compound, case, theory, remark, depth of the valence band maximum below the higher of the two surface vacuum levels [eV], IP (surface with the lower vacuum level) [eV], depth of the conduction band minimum below the higher of the two surface vacuum levels [eV], electron affinity Eea of the termination with the lower vacuum energy [eV], calculated electronic band gap (counting any surface states) [eV]
a free-standing (110) film of 8 cation layers cut from monoclinic (P21/c) Hf0.5Zr0.5O2, "Hf and Zr in alternate planes, with 1 × (3 O replaced by 2 N) on each face per 38 Å² cell", one-shot HSE06 on r²SCAN+rVV10 orbitals and geometries, not checked against measurements; the k-mesh can miss a band edge, 5.68, 5.37, 1.72, 1.41, 4.0